At the PBEsol level, a Cr4AlB4(121) slab (Immm) (NSP calculation) shows a surface energy σ of 3.2 J/m2.
According to r²SCAN, a LiSr6Y2O9(2-1-12) slab (P-31m) has a surface energy σ of 0.4 J/m2.
At the r²SCAN+U level, the (01-11) surface of Ni2Cr2Ti2O9 (P-3c1) shows a surface energy σ of 1.6 J/m2.
At the r²SCAN+rVV10 level, a CsCl-type InTe(100) slab (remark: perhaps lowered by a distortion) shows a surface energy σ of 0.2 J/m2.
According to r²SCAN+rVV10, the (001) surface of BiInTe (Pnma) has a surface energy σ of 0.4 J/m2.
According to r²SCAN+rVV10, a Sb4B3N3Te3(0001) slab (P3) has a surface energy σ of 0.1 J/m2.
According to r²SCAN, the (102) surface of CuAlO2 (I-42d) has a surface energy σ of 1.3 J/m2.
According to r²SCAN+rVV10, the (11-20) facet of (SF3)(BF4) (P-3) has a surface energy σ of 0.1 J/m2.